- bare α-Al2O3(0001), surface O atom (bonded to H and 3 Al; 0.1 Å below the adsorbate-free surface's top heavy atom) beside reacted H2S (split into SH (on Al) and H (on O)), coverage 0.73 per nm²: r²SCAN ΔSCF on r²SCAN+rVV10 geometries (remark: its lab check passed, but had no case like this; other products may be lower) core-level O 1s binding energy (from the vacuum level of the adsorbate-free surface, calibrated to one measured line) 537.83 eV, core-level O 1s binding-energy shift (relative to the substrate's own line) 2.49 eV, initial-state part of the O 1s shift (relative to the substrate's own line) 1.79 eV, final-state (screening) part of the O 1s shift (relative to the substrate's own line) 0.70 eV